Simulation summary

With DFT (LDA), we obtain for Ca₂N₂S in C2/c, #15 (2 GPa) an electronic density of states near the Fermi level (within about 0.2 eV) of 0.512 states/eV per atom.
With AM05, we obtain for tantalum selenide (Ta₅Se₄) in I4/m, #87 an electronic density of states near the Fermi level (within about 0.2 eV) of 0.508 states/eV per atom.